Simulation summary

When a (0 0 1)-oriented surface of tetragonal NiZr4P (space group P4/mcc, tetragonal) (terminated by a half-occupied layer of NiP, with 4 Zr beneath) is calculated with DFT-r2SCAN, the work function Φ is 4.05 eV.
When a Cu_i center in CaCl2-type PtO2 is calculated with DFT-HSE06 (remark: further charges may be stable), the double donor level (2+/+) above Ev is 1.28 eV and the double donor level (2+/+) below Ec is 0.76 eV.
We ran DD-RSH-CAM on O vacancy in Bi2ScGaO6 (space group P21/c) (site 4e at 0.15 0.19 0.45) (remark: further charges may be stable) and found that its transition level (2+/2−) above Ev is 2.94 eV and its transition level (2+/2−) below Ec is 1.41 eV.
We ran DFT-HSE06 on triclinic C14H9LaN2O10 (space group P-1, triclinic) and found that its theoretical energy band gap of an isolated layer is 3.81 eV.
We ran r²SCAN+U on a (1 3 0)-oriented surface of orthorhombic Fe5CaO7 (space group Cmcm, orthorhombic) (terminated by CaO (out of CaO3), with 2 O, 2 Fe, 2 O (out of CaO3), 2 Fe, 2 O, 2 Fe, 2 O, 2 Fe, CaO3, 2 Fe, 2 O, 2 O, 2 Fe, CaO3 and 2 Fe beneath) and found that its mean in-plane tensile surface stress is 2.2 N/m.
We ran r²SCAN with HSE06 band edges on a Sn_Si center in sinoite (Si2ON2) and found that its donor level (+/0) above Ev is 0.41 eV, its donor level (+/0) below Ec is 6.20 eV, its transition level (0/2−) above Ev is 4.74 eV and its transition level (0/2−) below Ec is 1.87 eV.
When Ta vacancy in Ta2Ni3S8 (space group Pbam) (in the growth that favours it most) is calculated with r²SCAN with HSE06 band edges (remark: further charges may be stable), the defect formation energy at the valence band maximum (q = +1) is 2.79 eV, the defect formation energy at the valence band maximum (q = 0) is 3.11 eV, the defect formation energy at the valence band maximum (q = -1) is 3.94 eV, the defect formation energy at the valence band maximum (q = -2) is 5.08 eV and the defect formation energy at the valence band maximum (q = -3) is 6.54 eV.
We ran DD-RSH-CAM on an Al_Hf center in baddeleyite-type HfO2 and found that its transition level (+/−) above Ev is 1.94 eV and its transition level (+/−) below Ec is 4.92 eV.